RbLiAc2S4 [Cmcm] was studied in r2SCAN+rVV10, where its ΔHf equals -2.15 eV/atom. Within r2SCAN, Sr3Au2Al4 [C2/m] is found to have a ΔHf of -0.50 eV/atom. Ti7V6 [R-3m] was studied in r2SCAN, where its ΔHf equals 0.14 eV/atom. Within r2SCAN+rVV10, LiCmPo2 [R-3m] is found to have a ΔHf of -1.16 eV/atom.